Computed values

crystal	space group	functional	result	experiment
CaPtO2	P4/mbm	DFT-r2SCAN	crystal density 8.14 g/cc; cohesive energy per atom 5.15 eV atom⁻¹	-
Na$_{3}$P	Pmmn	LAK	crystal density 2.04 g/cc	Na3P (P63/mmc): density = 1.75 g/cm³ (X-ray density)
CuAgSbO$_{4}$	P2/c	r2SCAN+rVV10	crystal density 7.15 g/cc; cohesive energy per atom 4.12 eV atom⁻¹	-
Mo$_{2}$SnO$_{5}$	P2$_{1}$/c	r2SCAN+rVV10	crystal density 6.25 g/cc; signed distance to the hull of all other phases (positive above) 19 meV/atom; cohesive energy per atom 5.68 eV atom⁻¹; DOS at the Fermi level 0.10 per eV per atom	-